Compound  Space group  Case  Functional  Remark  A(⁹¹Zr) principal value (smallest in magnitude) [MHz]  ⁹¹Zr hyperfine interaction tensor eigenvalue of second-largest magnitude [MHz]  Largest-magnitude principal value of the ⁹¹Zr hyperfine tensor [MHz]
m-zirconium dioxide  -  lithium on the zirconium site, charge -2, spin 1/2, about C1 symmetry, nucleus: Zr with 7 O at 2.03 to 2.25 Å, 2.17 Å from the atom with the most spin  HSE06  this charge is never the stable one; the isotropic part is numerically unsure by about 3 MHz; the isotropic part lacks core polarization  11.9  12.1  14.2
HfZrO4  Pc  Sb on Hf's site, polar orthorhombic phase, Hf and Zr in alternate (001) planes, charge 0, spin 1/2, about C1 symmetry, nucleus: Zr with 7 O at 2.05 to 2.31 Å, 3.6 Å from the atom with the most spin  HSE06  this charge is never the stable one; the isotropic part is numerically unsure by about 3 MHz; the isotropic part lacks core polarization  2.95  3.49  3.94
wurtzite aluminum nitride  P63mc, hexagonal  zirconium on the aluminum site complexed with the hydrogen interstitial, charge -1, spin 1/2, about Cs symmetry, nucleus: Zr with 1 H at 1.85 Å and 5 N at 2.09 to 2.81 Å, part of the defect and with the most spin  HSE06  hardly checked against measurements for such a metal; much of the isotropic part may be the PAW potential's error; the isotropic part is numerically unsure by about 3 MHz; the orbital term is left out, and may be large; the isotropic part lacks core polarization  39.7  72.3  93.9